hexagonal YSi2, (10-11) face, 10.4 Å slab / HISS / computed E_g 0.0 eV [expt.: bulk YSi2 (phase not stated): band gap 0 eV (metallic, no gap)]
ZnFeLa2O6 (space group #148), point defect Fe_La×, 40-atom simulation cell / MS-PBEl / average DOS within approximately ±0.4 eV of the Fermi level 0.100 states/eV per atom / near-E_F spin polarization -97.14 % / net magnetic moment of the simulation cell (spin only) 13 μB / largest local magnetic moment (spin contribution) 4.043 μB
Pt4Zr4SiGe3 (space group #6) / PET-OMat-S (machine-learned potential) / E_f -1.0 eV/atom
SnInAu (space group #216), (110) face, 11.7 Å slab / r²SCAN / average DOS within approximately ±0.2 eV of the Fermi level 0.430 states/eV per atom
SnNiZr4 (space group #124), point defect Cd_Sn, substitution level 1/4 / r2SCAN+SOC / ΔE_sub 1.3 eV
ordered TaW0.8Mo0.2 (space group #123) / SG4 / average DOS within approximately ±0.4 eV of the Fermi level 0.760 states/eV per atom
SnPd6Te2 (space group #107), (100) face, 8.0 Å slab / HSE12s / computed E_g 0.0 eV
α-TeVO4, (001) face, 6.0 Å slab / GGA-PBEsol / ionization potential (IP) 4.2 eV
Pd3Te4 (space group #12) / GGA-PBEsol / atomic volume 23 Å^3/atom
GaIn5Se3S3 (space group #156) / MACE-MPA-0+D3(BJ) (machine-learned potential) / E_f -0.6 eV/atom
Ga2In5As7 (space group #1), point defect V_Ga× (site 2 of 2), 28-atom cell, μ_i = μ_i(pure element) / TM (remark: doubtful: it includes the strain energy of another functional's geometry) / ΔE_f 3.2 eV
K2Ni4TeSe3 (space group Amm2) / r²SCAN / computed E_g 0.0 eV
InCuAgSc (space group #216), (110) face, 13.8 Å slab / HSE / average DOS within approximately ±0.2 eV of the Fermi level 0.386 states/eV per atom
Cu2Co2YMg (space group #44) / LDA (remark: doubtful: it includes the strain energy of another functional's geometry) / alloy formation enthalpy from the F-43m parent compounds MgYCu4 and MgYCo4 26.59 meV atom⁻¹
NiPd2Co7 (space group #156) / PET-OMat-S (machine-learned potential) / B_0 178 GPa
ZnAuPdNi (space group #47) / WC / net magnetization 0.1 Bohr magnetons per atom
Zn4KP3 (space group #166) / sX-LDA / computed lowest direct band-gap energy E_dir 1.089 eV
L10 VIr (space group P4/mmm), Zn substituting for V, 1 in 16 / r²SCAN / ΔE_sub 0.7 eV
Ti5As3 (space group #193), point defect V_As×, 32-site supercell, μ_Ti at the Ti-rich limit / r²SCAN / ΔE_f 1.1 eV
SnCdBeSiP4 (space group #82) / vdW-DF3-opt1 / alloy formation enthalpy from the I-4 parent compounds BeCdSn2P4 and BeCdSi2P4 28.81 meV atom⁻¹
La2Ir3PdAl4 (space group P-4m2) / LDA / average DOS within approximately ±0.4 eV of the Fermi level 0.654 states/eV per atom
PtBr2I2 (space group #12), point defect Se_Br, substitution level 1/10 / LDA / net magnetic moment of the simulation cell (spin only) 1.073 μB / largest local magnetic moment (spin contribution) 0.455 μB
VCsCl6 (space group #216), point defect Sn_V, substitution level 1/4 / HSE / computed widest DOS gap near the Fermi level E_F 1.839 eV / largest local magnetic moment (spin contribution) 0.105 μB
NaICl2 (space group #194), (10-10) face, 7.6 Å slab / HSE / ionization potential (IP) 6.9 eV